β-Si$_{3}$N$_{4}$(10$\bar{1}$0) bearing 4.5 NH$_{2}$ and 4.5 NH per nm², following the adsorption of 4.5 HCl per nm², reaction HCl(g) → HCl(surface, split or whole), 1.32 nm² cell by HSE06//r2SCAN+rVV10 (remark: not checked against measurements) => mean reaction energy between zero coverage and this coverage -1.03 eV, average reaction energy from 3.0 per nm² to this coverage -0.97 eV
a-InZnO (In:Zn = 1:2), Zn atom (neighbours O at 1.94, 1.95 and 1.96 Å; H at 1.78 Å; nearest metal Zn at 3.12 Å; 1.78 Å from the defect) at an O vacancy with two H 4.1 and 4.2 Å away (charge 0; as two H on metals; the missing O was bonded to 4 In; the metals nearest to the vacant site are In at 2.3 Å, In at 2.6 Å, In at 2.6 Å, In at 2.8 Å and Zn at 3.0 Å) by HSE06 on r2SCAN geometries (remark: such values missed their lab check; a learned potential made the glass) => ⁶⁷Zn NQCC (C_Q) 23.7 MHz, EFG asymmetry parameter η 0.48
HfO$_{4}$Zr (#7), (Si$_{\mathrm{Hf}}$–O$_{\mathrm{i}}$) defect complex, polar orthorhombic phase, Hf and Zr in alternate (001) planes, charge +1, spin 1/2, about C1 symmetry, nucleus: Si with 6 O at 1.73 to 1.88 Å, part of the defect, 1.83 Å from the atom with the most spin by PBEsol on HSE06 geometries (remark: this charge is never the stable one; the isotropic part lacks core polarization) => Si-29 contact hyperfine constant 14.2 MHz, A$_{dip}$(²⁹Si) (A∥ = A$_{iso}$ + 2A_dip) -0.58 MHz
reaction Ir(CH2CHCHCH2)(Cp)* → Ir(CH2CHCHCH2)* + (Cp)* on Ir(211) precovered with 7.7 CO per nm², 1.82 nm² cell by RPBE//rev-vdW-DF2 (remark: the barrier may be too high, as the path starts above the reactants' lowest state; the clean surface was searched harder than the layer; DFT didn't follow the whole path; the clean surface's value is doubtful; it binds differently on the clean surface) => E$_{TS}$(covered) − E$_{TS}$(clean), both relative to the gas phase 5.34 eV
(101)[010] symmetric tilt grain boundary in C11b MoSi2, pulled along its normal at 0 K with the lateral lattice held, 30-site bicrystal 3.2 Å across at its narrowest with boundaries 15 Å apart, 450 eV cutoff, strain counted from the clean bicrystal's length, tension positive by RPBE (remark: not fully relaxed) => normal stress under 16.5% tensile strain 23.8 GPa, normal stress under 18% tensile strain 23.9 GPa
2H-AlN, (C$_{\mathrm{N}}$–Ti$_{\mathrm{Al}}$) defect complex, charge -1, spin 1/2, about Cs symmetry, nucleus: Al with 1 C at 1.89 Å and 3 N at 1.90 to 1.91 Å, 3.14 Å from the atom with the most spin, mean of 2 alike by DFT-HSE06 (remark: the isotropic part lacks core polarization) => principal ²⁷Al hyperfine coupling of smallest magnitude 5.62 MHz, intermediate-magnitude principal value of the ²⁷Al hyperfine tensor 5.96 MHz, largest-magnitude principal value of the ²⁷Al hyperfine tensor 8.83 MHz
a regular Al-O bond near the interface of Al2O3 on In-terminated InAs(001), 2.4 Å into the amorphous Al2O3 from interface 1, the upper cation-terminated (001) face of InAs against Al2O3, total charge 0, reaction: among the atoms of Al-O + H2, a step that breaks O-Al, O-Al, Al-O, Al-O, Al-O, Al-O and H-H and forms In-H, Al-O, Al-O, O-Al and O-H by RPBE (remark: one path at one site in one model; a more direct path may be much lower; HSE06 and r2SCAN have different tops; not checked against measurements) => energy barrier from the initial state to the transition state 1.03 eV, barrier height for the reverse reaction 0.93 eV
an O vacancy near the interface of amorphous HfO2 on monolayer WS2, 4.3 Å into the amorphous HfO2 from interface 2, at a site bonded to 4 Hf by r2SCAN+rVV10 (remark: one site in one model; one charge is only metastable; the same calculation in HSE06 missed its lab check) => CTL (+1/0) referenced to the VBM of single-layer WS$_{2}$ 2.27 eV
Si(111) functionalized with OH at one per top Si atom, recoil ejection of Si from the surface, kick along the outward normal to the Si atom, which has 4 Si-Si bonds to the surface and lies 2.92 Å below the highest atom, 1.15 nm² cell at 0 K by r2SCAN molecular dynamics (remark: this method missed its lab check on differences between elements' cohesive energies; it passes close to another atom) => minimum recoil energy for ejection 13.3 eV, ratio of the threshold recoil energy T$_{th}$ to the fixed-atom removal energy E$_{rem}$ 1.47
CO$_{2}$/GaAs(110), clean surface, coverage 0.74 per nm², intact by r2SCAN+rVV10 => minimum non-bonding separation of adsorbate O from surface Ga 2.68 Å, largest change in C–O bond distance upon adsorption 0.007 Å
clean monoclinic ZrO$_{2}$($\bar{1}$11) surface, surface O atom (bonded to 2 Zr, and to Si of the adsorbate; 0.1 Å above the adsorbate-free surface's top heavy atom) beside reacted SiMe2Cl2 (split into C2H6ClSi (on O and Zr) and Cl (on Zr)), coverage 0.75 per nm² by r2SCAN+rVV10 (remark: other products may be lower) => smallest bond length d(O–Zr) 2.16 Å, largest bonded O–Zr distance 2.25 Å, d(O–Si_ads) 1.63 Å
RuO$_{4}$* → RuO$_{3}$* + O* on Ru(0001) already carrying 5.9 × 10¹⁴ CO/cm², 1.02 nm² cell by harmonic transition-state theory on r2SCAN+rVV10//rev-vdW-DF2 (remark: the same calculation in rev-vdW-DF2 missed its lab check on clean surfaces' barriers; an adsorbed state may be short-lived; it may split as it lands; may be too fast, as any rise to the separated fragments isn't counted) => log10 of the forward rate constant in s⁻¹ at 200 °C 12.5, log10 of the forward rate constant in s⁻¹ at 300 °C 12.6, log10 of the forward rate constant in s⁻¹ at 400 °C 12.7
reaction RhF6* → RhF5* + F* on Si-terminated MnP-type RhSi(011) (axes b < a < c) precovered with 10.1 F per nm², 1.58 nm² cell by rev-vdW-DF2 (remark: this method missed its lab check on clean surfaces' barriers; the layer has a lower arrangement that the search missed; the saddle has no imaginary mode on a rigid slab; a structure isn't fully relaxed; the surface itself rearranges; the layer rearranges into a higher form than its reference, and a lower one may exist; may include a further rebuilding of the surface) => E$_{TS}$(covered) − E$_{TS}$(clean), both relative to the gas phase 0.98 eV
regular Si-Si bond near the SiO$_{2}$/relaxed Si$_{0.25}$Ge$_{0.75}$(001) interface, 0.7 Å into the Si0.25Ge0.75 from interface 2, total charge 0, reaction: Si-Si + H2O → Si-OH + H-Si by HISS (remark: one path at one site in one model; the bonds that change differ from those named; the reactants have a lower arrangement; not checked against measurements) => initial-state energy on the reaction path, measured from the bare neutral site and isolated H$_{2}$O 0.15 eV
OH-terminated α-cristobalite SiO$_{2}$(101) bearing 4.9 single Si–OH groups per square nanometer, Cl atom (bonded to W; one of 2 alike) of intact adsorbed WO2Cl2, coverage 0.61 per nm² by r2SCAN on r2SCAN+rVV10 geometries => ground-state q$_{Bader}$(Cl) -0.48 e, Bader charge of Cl with the core hole (hole charge included) 0.14 e, screening electrons gained by the adsorbate with the core hole (Bader count, which overstates charge transfer) 0.08, highest minus lowest initial-state Cl 2p3/2 core-level shift (CLS) among like atoms 0.06 eV
near-interface V_Ga for SiO$_{2}$ on polar-face GaN, 6.0 Å into the GaN from interface 1, the Ga face, (0001), of GaN against SiO2, at a site bonded to 4 N by DFT-HSE06 (remark: one site in one model; shallow levels aren't counted; the defect moves or rebonds away from this site) => stable charge state at the VBM of GaN 4 e, lowest-energy charge state with the Fermi level at the GaN CBM -3 e
MoBr4 adsorbed on Si-terminated Mo3Si(110) precovered with 14.8 H per nm², 1.35 nm² cell by RPBE//rev-vdW-DF2 (remark: the same calculation in rev-vdW-DF2 missed its lab check on clean surfaces; the layer rearranges into a higher form than its reference, and a lower one may exist; an adsorbed state may be short-lived) => adsorption energy, with more negative values meaning stronger binding -1.06 eV
cubic GaSb, O$_{\mathrm{Sb}}$, net spin 1 μB at charge 0 and 0 μB at charge -1, in a metastable form at charge -1 by DD-r2SCAN (remark: one charge is never the lowest (negative U); from an extrapolated curve; such barriers missed their lab check, and real ones can be far lower) => ΔE$_{b}$ for hole capture, q = -1 (classical, from potential energy curves along the configuration coordinate) 0.04 eV
a-InGaO (In:Ga = 3:1), O atom (bonded to 3 In; 3.84 Å from the defect) at an O vacancy with one H 3.2 Å away (charge -1; as H on metal; the missing O was bonded to 4 In; the metals nearest to the vacant site are In at 1.8 Å, In at 1.8 Å, In at 2.4 Å, In at 3.8 Å and In at 3.8 Å) by HSE06 on r2SCAN geometries (remark: such values missed their lab check; a learned potential made the glass; metals trap two of the electrons, and in HSE06 such forms are almost never as stable as charge +1) => oxygen-17 quadrupolar coupling C_Q 4.82 MHz
4H-CSi, (Be$_{\mathrm{Si}}$–F$_{\mathrm{C}}$) defect complex, in its lowest form at each charge by DFT-HSE06 (remark: not checked against measurements) => ΔE$_{f}$ (q = +1, E$_{F}$ = E$_{VBM}$) at a hydrostatic volume change ΔV/V$_{0}$ = -1.5% 32 meV, ΔE$_{f}$ (q = +1, E$_{F}$ = E$_{VBM}$) at a hydrostatic volume change ΔV/V$_{0}$ = +1.5% -39 meV, formation enthalpy change of the defect in charge state +1 with -2% equibiaxial strain in the (001) plane, Fermi energy at the valence-band edge 95 meV, formation enthalpy change of the defect in charge state +1 with +2% equibiaxial strain in the (001) plane, Fermi energy at the valence-band edge -9 meV, formation energy at -1% strain under [100] uniaxial stress relative to the unstrained crystal, charge state +1, energetically most favourable orientation, Fermi level at the valence band maximum 43 meV, formation energy at +1% strain under [100] uniaxial stress relative to the unstrained crystal, charge state +1, energetically most favourable orientation, Fermi level at the valence band maximum 3 meV
the reaction SiBr2I2* → SiBrI2* + Br* on Si-terminated Mo5Si3(110) by harmonic transition-state theory on rev-vdW-DF2 (remark: this method missed its lab check on barriers; a much lower path may exist; DFT didn't follow the whole path) => log10 of the forward rate constant in s⁻¹ at 200 °C -4.9, log10 of the forward rate constant in s⁻¹ at 300 °C -1.7, log10 of the forward rate constant in s⁻¹ at 400 °C 0.5, log₁₀(k_−1/s⁻¹), reverse step, per site with θ = 1 for each reacting adsorbate, T = 300 °C -5.6, log10 of the reaction probability per incident gas molecule at 300 °C 0.0
amorphous In-Ga-Zn-O (In:Ga:Zn = 1:3:6), O atom (bonded to 1 In and 2 Zn; to 1 In, 1 Ga and 2 Zn without the defect; 3.18 Å from the defect) at interstitial H (charge -1; as H on metal; nearest metals Zn at 1.6 Å, Zn at 1.8 Å, Zn at 2.6 Å, Ga at 2.9 Å and Ga at 3.4 Å) by DFT-r2SCAN (remark: such values missed their lab check; a learned potential made the glass; usually not the lowest form at this charge; includes a lasting rearrangement of the glass) => oxygen-17 quadrupolar coupling C_Q -2.83 MHz, EFG asymmetry parameter η 0.46
Hf diffusing along the Cu(111)/TiN(111) CSL interface (Ti termination), matched at 4:3 surface cells, rotated by 30°, TiN strained by -2.4% and -2.4% by RPBE (remark: the same calculation in r2SCAN missed its lab check; an idealized interface; may depend on the cell's width) => activation energy in the easiest direction minus the bulk value -0.34 eV, minimum Q$_{gb}$ plus segregation energy, relative to lattice diffusion -0.47 eV
bare RuAl(110), ordered monolayer of the phosphonic acid C7H9O3P (R-PO(OH)2 → RPO3H* + ½ H2, R = benzyl) by optB88-vdW on rev-vdW-DF2 geometries (remark: this kind of calculation missed its lab check; r2SCAN+rVV10's magnetism here may be an artefact) => more stable of the coverages 3.19 and 3.99 by energy per molecule 3.19 molecules/nm²